First-principles data

| Compound | Space group | Case | Method | Remark | Result |
|---|---|---|---|---|---|
| bare InP (110) substrate | - | reacted SiH2Cl2 (split into ClH2Si (on P) and Cl (on In)), surface coverage 0.68 nm⁻² | r²SCAN on r²SCAN+rVV10 geometries | other products may be lower | vacuum level (VL) shift due to the adsorbate, referenced to the adsorbate-free surface 0.24 eV |
| TaI5(ads) → TaI4(ads) + I(ads) on Si-terminated TaSi2(10-12), N(CH3)2-precovered at 3.9 nm⁻² | - | in-plane cell area 1.53 nm² | harmonic transition-state theory on r²SCAN+rVV10//rev-vdW-DF2 | the same calculation in rev-vdW-DF2 missed its lab check on clean surfaces' barriers; an adsorbed state may be short-lived; it may split as it lands; the surface itself rearranges; may be too fast, as any rise to the separated fragments isn't counted | log10 of the forward rate constant in s⁻¹ at 200 °C 9.9; log10 of the forward rate constant in s⁻¹ at 300 °C 10.4; log10 of the forward rate constant in s⁻¹ at 400 °C 10.7 |
| reaction IrCp(CO)2* → Ir(CO)2* + (Cp)* on Ir(111) precovered with 3.7 NH per nm² | - | in-plane cell area 1.61 nm² | harmonic transition-state theory on r²SCAN+rVV10//rev-vdW-DF2 | the same calculation in rev-vdW-DF2 missed its lab check on clean surfaces' barriers; an adsorbate's ring lies on the surface, and has nearly left its metal; the layer has a lower arrangement that the search missed; the search may have missed a lower arrangement of the layer; may be too fast, as any rise to the separated fragments isn't counted | log10 of the forward rate constant in s⁻¹ at 200 °C 8.7; log10 of the forward rate constant in s⁻¹ at 300 °C 9.6; log10 of the forward rate constant in s⁻¹ at 400 °C 10.3 |
| beta-trisilicon tetranitride | - | C_Si-Al_Si, lowest formation energy configuration for each q | HSE06 | not checked against measurements | variation in defect formation energy with Fermi level at the top of the valence band, charge state -1, isotropic volume change of -1.5% -163 meV; variation in defect formation energy with Fermi level at the top of the valence band, charge state -1, isotropic volume change of +1.5% 153 meV; strain-induced shift in formation energy under -2% in-plane biaxial strain on (001), q = -1, EF = E_VBM -398 meV; strain-induced shift in formation energy under +2% in-plane biaxial strain on (001), q = -1, EF = E_VBM 313 meV; strain-induced shift in formation energy for the lowest-energy defect orientation, uniaxial stress along [100], -1% strain, q = -1, EF = E_VBM -74 meV; strain-induced shift in formation energy for the lowest-energy defect orientation, uniaxial stress along [100], +1% strain, q = -1, EF = E_VBM 37 meV |
| gallium(III) phosphide | - | point defect Ti_Ga, charge +1, atom: P with 1 Ti at 2.39 Å and 3 Ga at 2.39 Å, 2.4 Å from the defect | HSE06 ΔSCF on r²SCAN geometries | such values missed their lab check, which had only other elements; one k-point can split like atoms by about 0.3 eV | ΔEB(P 2p) relative to the perfect crystal 0.21 eV |
| o-hafnium dioxide | #29 | Ta_Hf-N_O, charge +1, spin 1/2, on the O site with 3 Hf at a mean 2.10 Å, about C1 symmetry, nucleus: O with 3 Hf at 2.03 to 2.15 Å, 2.84 Å from the atom with the most spin | r²SCAN on HSE06 geometries | the electron may be partly the host's own; in a test radical the isotropic part was over 25% off the all-electron value | isotropic hyperfine parameter a for ¹⁷O -7.80 MHz; axial component of the ¹⁷O hyperfine tensor, (A∥ − A_iso)/2 -3.45 MHz |
| OH-terminated α-cristobalite SiO2(101) bearing 4.9 single Si–OH groups per square nanometer | - | surface O atom (bonded to H and Si, and to Al of the adsorbate; level with the adsorbate-free surface's top heavy atom) beside the adsorbed product of the step O-AlEt2* → O-Al(CH2CH2)* + C2H6 (earlier: AlEt3 monomer binds at O-H and loses Et as C2H6), surface coverage 0.61 nm⁻² | r²SCAN on r²SCAN+rVV10 geometries | the product may have lower forms | Bader atomic charge q(O) in the electronic ground state -1.53 e; atoms-in-molecules (AIM) charge on O with the core vacancy present and its charge counted -0.95 e |
| amorphous Ga-Zn-O with Ga:Zn = 5:1 | - | O atom (bonded to 3 Ga; 3.12 Å from the defect) at an O vacancy with one H 2.8 Å away (charge -1; as H on metal; the missing O was bonded to 3 Ga; the metals nearest to the vacant site are Ga at 1.5 Å, Ga at 1.6 Å, Ga at 2.3 Å, Ga at 2.9 Å and Ga at 3.1 Å) | HSE06 on r²SCAN geometries | such values missed their lab check; a learned potential made the glass; metals trap two of the electrons | nuclear quadrupole coupling constant C_Q of ¹⁷O 4.72 MHz |
| TS1 (aqueous Si–O cleavage by OH⁻, Si(OH)2F-OSiH3 cluster model of SiO2) | - | 4 further explicit waters, etchant at 1 mol/L, associative path; at this point: Si-O forms and 2 H transfers | B3LYP-D4/C-PCM | - | interatomic distance r(Si-O) for the bond to the departing group 1.653 Å; imaginary frequency (absolute value) 125 cm-1; bond-forming Si–O distance 2.127 Å; bond angle between the attacking and departing groups 84 ° |
| cubic zirconium mononitride | #225 | vacancy-mediated osmium diffusion, Zr-site substitutional–vacancy pair, vacancy also on the Zr site | r²SCAN | not checked against measurements; a structure wasn't relaxed in its final electronic state | impurity–vacancy binding energy (positive if attractive) 0.36 eV |
| complexation reaction [ReO3(OH)(H2O)] + C2H5NO2 ⇌ [ReO3(C2H4NO2)(H2O)] + H2O in aqueous medium | - | ligand, in any protonation state: glycinate | r²SCAN-D4/SMD//B3LYP-D4 with 12 explicit outer waters | not checked against measurements, and ωB97M-V/SMD's mean absolute error on binding constants is 2.5 log units; a species may have a lower form | logarithmic equilibrium constant log K at 25 °C 1.2 |
| elementary step Ni(CO)4* → Ni(CO)3* + CO* over the Al/Ni termination of NiAl(110) after deposition of 12.8 Al atoms per nm² | - | in-plane cell area 0.94 nm² | RPBE//rev-vdW-DF2 | this method puts whole depositions too far uphill; the surface itself rearranges; an adsorbed state may be short-lived | ΔE_rxn (species adsorbed separately) -0.19 eV |
| amorphous In-Zn-O with In:Zn = 1:5 | - | O atom (neighbours Zn at 1.94 Å (which has 3 O), Zn at 1.97 Å (4 O), Zn at 2.04 Å (4 O), In at 2.14 Å (5 O); 2.63 Å from the defect) at interstitial H (charge -1; as H on metal; nearest metals Zn at 1.6 Å, Zn at 1.6 Å, Zn at 2.6 Å, Zn at 2.7 Å and Zn at 2.9 Å) | HSE06 ΔSCF on r²SCAN geometries | not checked against measurements; a learned potential made the glass; the structure isn't a minimum in HSE06; usually not the lowest form at this charge; includes a lasting rearrangement of the glass; without the cell's charged background, about 0.2 eV higher per unit of positive charge | O 1s BE shift vs. mean O BE of the defect-free film -0.03 eV |
| the reaction Al(CH3)2Cl* + ZrBr4* → Al(CH3)2BrCl* + ZrBr3* on Al-terminated D023-ZrAl3(110) | - | - | optB88-vdW//rev-vdW-DF2 | this method puts whole depositions too far uphill | ΔE_rxn (species adsorbed separately) 0.67 eV |
| cubic ordered AlSb0.75As0.25 | #215 | point defect H_i, atomically ordered alloy | r²SCAN+rVV10 | - | nearest-neighbour distance dNN of H (neighbour: As), charge +1 1.54 Å; nearest-neighbour distance dNN of H (neighbour: Al), charge -1 1.80 Å |
| hexagonal tantalum mononitride | #189 | point defect Bi_N | RPBE on r²SCAN geometries | not checked against measurements; may not be converged with the cell's size | E_sol(Bi) vs. bulk Bi and N2 12.09 eV |
| Al0.25Ga0.75N/Si3N4 heterostructure formed on the polar surfaces of Al0.25Ga0.75N | - | Si atom (bonded to 2 N at 1.81 to 1.84 Å and 2 Si at 2.25 to 2.31 Å; 1.1 Å from the defect's centre; 3.7 Å into the amorphous Si3N4 from the interface at the N face (000-1) of Al0.25Ga0.75N) at an N vacancy (charge 0; spin moment 1 μB; 3.7 Å into the amorphous Si3N4 from the interface at the N face (000-1) of Al0.25Ga0.75N) in a stack | HSE06 ΔSCF | atoms' shifts narrowly missed their lab check; one small model of the interface; the mean of any spin-split line; the carrier is trapped on other atoms nearby; the frozen core made Si's shifts 12% too large in test molecules | Si 2p core-electron binding energy shift (ΔCEBE), zeroed at the interior average of the amorphous Si3N4 film without the defect -1.05 eV |
| amorphous In-Ga-Zn oxide (In:Ga:Zn = 1:4:1) | - | O atom (bonded to 1 In and 2 Ga; 2.49 Å from the defect) at interstitial H (charge +1; as a hydroxyl; nearest metals Ga at 2.3 Å, Zn at 2.3 Å, Ga at 2.4 Å, Ga at 2.5 Å and In at 2.8 Å) | r²SCAN | such values missed their lab check; a learned potential made the glass | nuclear quadrupole coupling constant C_Q of ¹⁷O 5.25 MHz; electric field gradient asymmetry parameter 0.67 |
| ZrO2 in the polar orthorhombic Pca2_1 phase | - | coherent with the (101) plane of the polar phase at 0% biaxial strain, in its own most stable orientation | r²SCAN | not checked against measurements | total energy difference with respect to the Pca2_1 ferroelectric film 0.0 meV per formula unit |
| unsupported 6-cation-layer (111) slab cleaved from ferroelectric o-Hf0.5Zr0.5O2 (Pca21) | - | c as polar axis, alternating Hf and Zr planes, 1×2 cell, positive face terminated by 2 OH⁻ and negative face by 2 H⁺, 2 La for Hf with 1 O vacancy per cell of 91 Å², dopants in the outermost cation layer on the negative side | PBEsol on r²SCAN+rVV10 geometries | not checked against measurements; includes a lasting rearrangement of the host; sensitive to the arrangement of H | vacuum-level offset of the doped film minus that of the undoped film (positively polarized surface relative to negatively polarized surface) 0.53 eV |
| fourth transition state in the aqueous cleavage of the Si-Si bond of SiF3-Si(GeH3)3 (a cluster model of SiGe) by OH⁻ | - | 3 further explicit waters, etchant at 1 mol/L, associative path; at this point: H transfer | B3LYP-D4/C-PCM | - | interatomic distance r(Si-Si) for the bond to the departing group 4.097 Å; imaginary frequency (absolute value) 757 cm-1 |
| In-Ga-Zn oxide (amorphous, 1:3:2 metal atomic ratio) | - | O atom (bonded to 2 In and 2 Zn at 1.95 to 2.14 Å), no defects, quench #6 | HSE06 on r²SCAN geometries | such values missed their lab check; a learned potential made the glass | nuclear quadrupole coupling constant C_Q of ¹⁷O 1.12 MHz |
| NiCl–Cl bond-breaking step NiCl2* → NiCl* + Cl* on Ni-terminated δ-Ni2Si(100) (b < a < c) with 13.4 Si nm⁻² preadsorbed | - | in-plane cell area 1.05 nm² | harmonic transition-state theory on r²SCAN+rVV10//rev-vdW-DF2 | the same calculation in rev-vdW-DF2 missed its lab check on clean surfaces' barriers; the saddle is mainly another motion than the bond's breaking | log10 of the reaction probability per incident gas molecule at 300 °C 0.0 |
| AlN(10-10) fully covered with Al–NH2 and N–H groups (one adsorbate per top-layer Al or N) | - | band of the rock of NH2 bonded to Al and Hf (one mode per cell) at the reacting site after the step N-H* + HfCl4 → N-HfCl3* + HCl, in-plane cell area of 0.9 nm² | rev-vdW-DF2 | not checked against measurements; the product may have lower forms; less sure, as it couples to atoms that were held | out-of-plane IR intensity per cell 0.0 km/mol |
| In-Ga-Zn oxide (amorphous, 5:1:3 metal atomic ratio) | - | In atom (bonded to 5 O at 2.05 to 2.26 Å), no defects, quench #5 | r²SCAN | such values missed their lab check, which had only other elements; a learned potential made the glass | C_Q(¹¹⁵In) 132 MHz; electric field gradient asymmetry parameter 0.59 |
| rhombohedral barium titanium oxide | #160 | point defect Sr_Ti | HSE06 | - | nearest-neighbour distance dNN of Sr (neighbour: O), charge 0 2.29 Å; magnitude of the Sr displacement from its lattice site for defect charge 0 0.29 Å |
| hydrogen interstitial close to the amorphous La2O3/amorphous HfO2 interface | - | amorphous La2O3 layer, 1.2 Å away from interface 1, bonded to 1 oxygen when the charge is +1 and to 3 lanthanum when it is -1 | HSE06 | one site in one model; includes a wider rearrangement of the stack; the H stays a proton, with its electrons on the stack's own atoms; not converged with the cell's size; this method missed its lab check | U_eff (q = 0) -2.19 eV |
| Li at the Cu Σ3 (111)[1-10] symmetric tilt GB (fcc) | - | Γ = 1/0.66 atoms/nm² | PBEsol | only its sign in r2SCAN was checked against measurements | ΔW_sep per solute atom (Rice-Wang), solute at the most stable site of either fracture surface, negative for embrittlement -0.76 eV |
| Rh adatom on its own (100) surface, Rh(100) | - | - | RPBE//rev-vdW-DF2 | the same calculation in rev-vdW-DF2 missed its lab check | formation energy against Rh(s) 0.67 eV |
| amorphous In-Ga-O with In:Ga = 1:2 | - | Ga atom (bonded to 4 O; 3.84 Å from the defect) at an O vacancy holding one H (charge +1; as H on metal; the missing O was bonded to 1 In and 2 Ga; nearest metals Ga at 1.8 Å, Ga at 1.9 Å, In at 2.1 Å, Ga at 3.0 Å and Ga at 3.3 Å) | r²SCAN | not checked against measurements; a learned potential made the glass; without the cell's charged background, about 0.2 eV higher per unit of positive charge; with the core hole its sign may differ | initial-state Ga 1s binding energy relative to the average for gallium in the defect-free film 0.30 eV; initial-state chemical shift of the Ga 1s XPS binding energy from the same atom's defect-free value 0.17 eV |
| e⁻ + PtF(acac) → acac⁻ + PtF DEA reaction of the free molecule | - | acac: acetylacetonato | PBE0-D3(BJ)//ωB97X-D3(BJ) | not checked against measurements | thermochemical threshold at 0 K 1.14 eV |
| wurtzite AlN co-doped with Mg (8.33% of cation sites) and Si (8.33% of cation sites) | - | film orientation (0001), biaxial strain +2%, one Al40Mg4Si4N48 SQS, switching path: uniform, via layered hexagonal | HSE06 on r²SCAN+rVV10 geometries | not checked against measurements | ΔEsw (switching barrier) 274.5 meV per formula unit |